Calculated properties

## the reaction Si(CH3)2(OC(CF3)(CHC(CF3)(O)))* → hfac* + Si(CH3)2* on Ru(0001), hfac: hexafluoroacetylacetonate
harmonic transition-state theory on r2SCAN+rVV10//rev-vdW-DF2 results
remark: the same calculation in rev-vdW-DF2 missed its lab check on barriers
log10 of the forward rate coefficient in s⁻¹ at 200 °C: 8.7
log10 of the forward rate coefficient in s⁻¹ at 300 °C: 9.6
log10 of the forward rate coefficient in s⁻¹ at 400 °C: 10.1
log10 of the reverse rate coefficient in s⁻¹ per surface site at 300 °C, for unit coverages of the reacting species: 8.7

## reaction Mo(CH2CHCH2)(Cp)* → Mo(Cp)* + CH2CHCH2* on Mo(321)
harmonic transition-state theory on optB88-vdW//rev-vdW-DF2 results
remark: the same calculation in rev-vdW-DF2 missed its lab check on barriers
log10 of the forward rate coefficient in s⁻¹ at 200 °C: 2.8
log10 of the forward rate coefficient in s⁻¹ at 300 °C: 4.8
log10 of the forward rate coefficient in s⁻¹ at 400 °C: 6.2
log10 of the reverse rate coefficient in s⁻¹ per surface site at 300 °C, for unit coverages of the reacting species: 3.3